HSE06 hybrid DFT predicts that a B_i center in Ge (remark: a lower state may be missing; a further charge may be stable; this method missed its lab check) has a lower limit of the stable charge states of -1 e.
HSE06 hybrid DFT gives a Mg_Mo center in rhombohedral MoS2 (remark: a charge may not be stable) a lower limit of the stable charge states of -3 e.